Calculated properties

2H-MoS2 (P63/mmc), N on S's site, 2H polytype, at the measured lattice, charge -1, C3v symmetry, local vibrational mode: the highest of 3
functional: r²SCAN
proportion of the vibrational mode's kinetic energy localised on the nitrogen of the defect: 0.87
squared amplitude of the normalized mass-weighted eigenvector on a Mo atom 2.02 Å from the defect N, largest of 3 such values: 0.02
fraction of the mode's kinetic energy on a Mo atom 2.02 Å from the defect's N atom (2nd largest fraction among 3 such atoms): 0.02
fraction of the mode's kinetic energy on a Mo atom 2.02 Å from the defect's N atom (3rd largest fraction among 3 such atoms): 0.02
angle between the c axis and the displacement of the defect N atom: 1 degrees

initially bare tetragonal SrTiO3(001), SrO-ended, after adsorbing 2.5 HBr per nm², removal of one surface atom as H2O(g), 1.21 nm² cell
functional: RPBE//r2SCAN+rVV10
remark: not checked against measurements; an upper bound
E_removal (easiest site found, any ligands from the surface): 0.72 eV

clean Cu(111), reaction CoCp(CO)2 → Co(C5H5)(CO)* + CO* (dissociative adsorption), slab model with a 0.88 nm² lateral cell
functional: transition-state theory on r2SCAN+rVV10
remark: this method missed its lab check on barriers; a structure isn't fully relaxed
log10 of the rate constant in s⁻¹ from the adsorbed state at 100 °C: 9.4
log10 of the rate constant in s⁻¹ from the adsorbed state at 200 °C: 10.2
log10 of the rate constant in s⁻¹ from the adsorbed state at 300 °C: 10.6
log10 of the rate constant in s⁻¹ from the adsorbed state at 400 °C: 11.0

a-In-Zn-O (cation ratio In:Zn = 1:2), H atom (neighbours Zn at 1.78 Å (which has 3 O), In at 1.86 Å (3 O); nearest O at 2.53 and 2.60 Å) at an O vacancy with two H 4.1 and 4.2 Å away (charge 0; as two H on metals; the missing O was bonded to 4 In; the metals nearest to the vacant site are In at 2.3 Å, In at 2.6 Å, In at 2.6 Å, In at 2.8 Å and Zn at 3.0 Å)
functional: LAK on r2SCAN geometries
remark: such values missed their lab check, which had only other elements; a learned potential made the glass
electric quadrupole coupling constant C_Q of the ²H nucleus: 0.045 MHz
η_Q: 0.77

reaction Hf(cyclo[CCHCHCHCH])Cl3* → HfCl3* + cyclo[CCHCHCHCH]* on Hf/N-terminated HfN(100)
functional: r2SCAN+rVV10//rev-vdW-DF2
remark: the same calculation in rev-vdW-DF2 missed its lab check
E_TS − E_IS, with the adsorbed reactant as initial state: 2.35 eV

adsorbed Os monomer on clean NiSi(010) (Miller indices referred to the Pnma cell with shortest edge b)
functional: rev-vdW-DF2
remark: the same calculation in r2SCAN+rVV10 missed its lab check on barriers; the thin slab distorts; the surface is metastable, as it has a lower form
activation energy for adatom hopping along the easiest direction: 1.390 eV

InAlP2 in the P-4m2 structure with 12.5% Cd occupancy of the In sublattice (1.4×10²¹ cm⁻³), neutral dopants arranged periodically in an ordered alloy, fixed undoped r2SCAN cell, without spin-orbit interaction
functional: r²SCAN
remark: the same calculation in HSE06 missed its lab check
c-axis optical mass m*_opt (undoped host, rigid bands, same hole concentration): 0.723 mₑ
rigid-band in-plane (⊥ c) optical effective mass of the undoped host at the same hole density: 0.680 mₑ

AlH2(CH3)* → AlH2* + CH3* on Al-terminated NiAl(100)
functional: RPBE//rev-vdW-DF2
remark: this method puts whole depositions too far uphill
reaction energy with each species adsorbed separately: -0.03 eV

an isolated pair of neutral Ta and Pb atoms, lowest electronic state found, spin-unrestricted
functional: scalar-relativistic LDA
remark: unlike r2SCAN's
number of unpaired electrons (n_α − n_β) at r = 1.6 Å: 1
number of unpaired electrons (n_α − n_β) at r = 2.4 Å: 1

Ba/Mo co-substituted Pca2₁ HfO2 (Ba on 3.12% of cation sites, Mo on 3.12% of cation sites), zero stress, single Hf30BaMoO64 SQS, single domain, axis 1 ∥ long axis, axis 3 ∥ P (fluorite reference)
functional: HSE
remark: not checked against measurements; uncertain, as one strain is very soft; functionals disagree widely
piezo coefficient d33: -7.9 pm/V

gas-phase ligand exchange Co(tmeda)Cl2 + AlI3 → Co(tmeda)ClI + AlClI2, tmeda: tetramethylethylenediamine
functional: ωB97M-V//ωB97X-D3(BJ)
remark: not checked against measurements
enthalpy of reaction at 298 K: -26.5 kJ mol⁻¹
free enthalpy of reaction Δ_rG at 100 °C and 1 bar: -31.1 kJ mol⁻¹
free enthalpy of reaction Δ_rG at 200 °C and 1 bar: -32.3 kJ mol⁻¹
free enthalpy of reaction Δ_rG at 300 °C and 1 bar: -33.6 kJ mol⁻¹
free enthalpy of reaction Δ_rG at 400 °C and 1 bar: -34.8 kJ mol⁻¹

V_O–F complex near the SiO2/GaN(1-100) interface, a-SiO2 side of interface 1, d = 0.7 Å
functional: r²SCAN
remark: one site in one model; not checked against measurements
F binding energy, E_F at the top of the GaN valence band, reference interstitial F 3.2 Å into amorphous SiO2, positive when bound: 4.92 eV
fluorine binding energy relative to the interstitial 3.2 Å inside amorphous SiO2, with the Fermi level at the middle of the GaN band gap (positive if bound): 3.22 eV
E_B for F relative to F_i 3.2 Å into a-SiO2 (E_F at GaN CBM, E_B > 0 bound): 0.86 eV